Computed values

Within DFT-r2SCAN, MgPt6Sb in Fm-3m is found to have a stiffness coefficient c11 of 272 GPa, a stiffness coefficient c12 of 181 GPa and a stiffness coefficient c44 of 75.8 GPa.
SrAlB3O7 in Cmme was studied in DFT-r2SCAN, where its stiffness coefficient c44 equals 140 GPa, its stiffness coefficient c55 equals 107 GPa and its stiffness coefficient c66 equals 127 GPa.
Within r2SCAN+rVV10, ZnSb2F12 in P-1 is found to have a stiffness coefficient c24 of 0.5 GPa, a stiffness coefficient c25 of -0.9 GPa, a stiffness coefficient c26 of 0.3 GPa, a stiffness coefficient c34 of 0.2 GPa, a stiffness coefficient c35 of -2.4 GPa and a stiffness coefficient c36 of 1.1 GPa.
AgZn3 in Pmm2 was studied in DFT-r2SCAN, where its stiffness coefficient c44 equals 49.1 GPa, its stiffness coefficient c55 equals 39.2 GPa and its stiffness coefficient c66 equals 53.2 GPa.
BaWO3(SeO3) in P2_1/c was studied in DFT-r2SCAN, where its stiffness coefficient c44 equals 46.0 GPa, its stiffness coefficient c55 equals 22.0 GPa, its stiffness coefficient c66 equals 28.5 GPa, its stiffness coefficient c15 equals 3.4 GPa, its stiffness coefficient c25 equals -2.5 GPa and its stiffness coefficient c35 equals 0.4 GPa.
CaLaPt2P2 in P-3m1 was studied in DFT-r2SCAN, where its stiffness coefficient c11 equals 220 GPa, its stiffness coefficient c12 equals 121 GPa, its stiffness coefficient c13 equals 51.5 GPa, its stiffness coefficient c33 equals 138 GPa, its stiffness coefficient c44 equals 40.2 GPa and its stiffness coefficient c14 equals -8.0 GPa.
Within DFT-r2SCAN, In5Ga4Sn in Cm is found to have a stiffness coefficient c46 of -9.3 GPa.
Sm2ZrS5 in Pnma was studied in DFT-r2SCAN, where its stiffness coefficient c44 equals 54.9 GPa, its stiffness coefficient c55 equals 44.3 GPa and its stiffness coefficient c66 equals 51.3 GPa.
SrH2 in P63/mmc was studied in DFT-r2SCAN, where its stiffness coefficient c11 equals 87.9 GPa, its stiffness coefficient c12 equals 48.4 GPa, its stiffness coefficient c13 equals 17.2 GPa, its stiffness coefficient c33 equals 53.3 GPa and its stiffness coefficient c44 equals 35.6 GPa.
Cr3Ir5 in Amm2 was studied in DFT-r2SCAN, where its stiffness coefficient c44 equals 178 GPa, its stiffness coefficient c55 equals 119 GPa and its stiffness coefficient c66 equals 144 GPa.
Y2Ga2Al3 in C2/m was studied in DFT-r2SCAN, where its stiffness coefficient c46 equals 2.4 GPa.
CaY3Mn4O12 in Pm was studied in r2SCAN+U, where its stiffness coefficient c11 equals 288 GPa, its stiffness coefficient c12 equals 137 GPa, its stiffness coefficient c13 equals 127 GPa, its stiffness coefficient c22 equals 275 GPa, its stiffness coefficient c23 equals 144 GPa and its stiffness coefficient c33 equals 246 GPa.
Zr2Pd4Pt3 in C2/m was studied in DFT-r2SCAN, where its stiffness coefficient c44 equals 103 GPa, its stiffness coefficient c55 equals 70.8 GPa, its stiffness coefficient c66 equals 90.6 GPa, its stiffness coefficient c15 equals 22.4 GPa, its stiffness coefficient c25 equals 9.4 GPa and its stiffness coefficient c35 equals -26.6 GPa.
Within r2SCAN+rVV10, CsDyZnSe3 in Cmcm is found to have a stiffness coefficient c11 of 72.3 GPa, a stiffness coefficient c12 of 16.5 GPa, a stiffness coefficient c13 of 11.9 GPa, a stiffness coefficient c22 of 38.8 GPa, a stiffness coefficient c23 of 12.2 GPa and a stiffness coefficient c33 of 89.2 GPa.
Ni3Sb2Te2 in C2/m was studied in DFT-r2SCAN, where its stiffness coefficient c46 equals 1.6 GPa.
As2Te2O9 in Cc was studied in DFT-r2SCAN, where its stiffness coefficient c46 equals 5.9 GPa.